{"formula": "GaAl2As3", "sg": "Cm", "xc": "DD-r2SCANH", "calculated energy gap [eV]": 2.22}
{"formula": "triclinic Pd4Se2Te3S3", "sg": "P1", "xc": "HISS", "calculated energy gap [eV]": 0.00}
{"formula": "orthorhombic Ir3B2", "sg": "Fdd2", "xc": "r2SCAN+SOC", "calculated energy gap [eV]": 0.00}
{"formula": "high-pressure orthorhombic iron tetraphosphide", "case": "(010) face, 10.1 Å thick film", "xc": "DFT-HSE06", "calculated energy gap [eV]": 1.17, "expt.": "bulk FeP4 (monoclinic, P21/c): band gap = 0.32 eV (300 K, thermal gap, twice the resistivity activation energy, resistivity vs temperature)"}
{"formula": "α″-Fe8N", "xc": "DFT-HSE06", "calculated energy gap [eV]": 0.00}
{"formula": "LaScNi2Si2", "sg": "P-3m1", "case": "(11-20) surface, 6.2 Å film", "xc": "r2SCAN+rVV10", "calculated energy gap [eV]": 0.00}
{"formula": "MgZr2", "case": "(10-11) film, ~14 Å thick", "xc": "DFT-HSE06", "calculated energy gap [eV]": 0.00}
{"formula": "triclinic Co8P8Te5Se3", "sg": "P1", "xc": "evGW@r2SCAN", "calculated energy gap [eV]": 1.20}
{"formula": "triclinic Ir8Te5S7", "sg": "P1", "xc": "r2SCAN-L", "calculated energy gap [eV]": 0.00}
{"formula": "triclinic AuCu2In4", "sg": "P-1", "xc": "DFT-HSE06", "calculated energy gap [eV]": 0.00}
{"formula": "tetragonal Mg4HfAg5", "sg": "P4/mmm", "case": "(101) face, 6.3 Å thick film", "xc": "DFT-HSE06", "calculated energy gap [eV]": 0.00}
{"formula": "SrMg2Ag", "sg": "Cmcm", "case": "(001) surface, 16.9 Å film", "xc": "DFT-r2SCAN", "calculated energy gap [eV]": 0.00}
{"formula": "monoclinic Cd2MnNbO6", "sg": "C2", "xc": "r2SCANh", "remark": "not the ground state", "calculated energy gap [eV]": 2.13}
{"formula": "monoclinic BaCa4Te5", "sg": "C2/m", "xc": "DFT-HSE06", "calculated energy gap [eV]": 2.26}
{"formula": "tetragonal Sc5Bi4Te", "sg": "I4/m", "xc": "DFT-PBEsol", "calculated energy gap [eV]": 0.00}
{"formula": "Sc3BC3", "case": "(110) film, approximately 12 Å thick, indexed in the ordered unit cell, with Mg on the outermost Sc sites", "xc": "DFT-HSE06", "calculated energy gap [eV]": 0.00}
{"formula": "HoSF", "sg": "P4/nmm", "case": "(100) surface, 3.7 Å film", "xc": "HSE12s", "calculated energy gap [eV]": 4.37}
{"formula": "orthorhombic Ge2Si", "sg": "Cmc21", "case": "(100) face, H-capped slab of thickness 11.8 Å", "xc": "TASK", "calculated energy gap [eV]": 1.62}
{"formula": "cubic MgHfCuZn", "sg": "F-43m", "case": "(110) face, 9.0 Å thick film", "xc": "DFT-HSE06", "calculated energy gap [eV]": 0.00}
{"formula": "tetragonal Ta4FeRh", "sg": "P4/mcc", "case": "(101) face, 7.8 Å thick film", "xc": "optB86b-vdW", "calculated energy gap [eV]": 0.00}
{"formula": "Ta2RuNiSn2", "sg": "I-42d", "case": "(110) surface, 4.3 Å film", "xc": "TASK", "calculated energy gap [eV]": 0.24}
{"formula": "hexagonal magnesium germanide (Mg2Ge)", "sg": "P-62m", "case": "(10-10) face, 18.5 Å thick film", "xc": "DFT-HSE06", "calculated energy gap [eV]": 0.00, "expt.": "bulk Mg2Ge (CaF2 type, Fm-3m): band gap = 0.57 eV (indirect, optical)"}
{"formula": "clinopyroxene manganese metagermanate", "xc": "DFT-HSE06", "remark": "not the ground state", "calculated energy gap [eV]": 2.39}
{"formula": "Y6NiBr10", "sg": "P-1", "case": "(010) surface, 8.1 Å film", "xc": "r2SCAN+rVV10", "calculated energy gap [eV]": 0.74}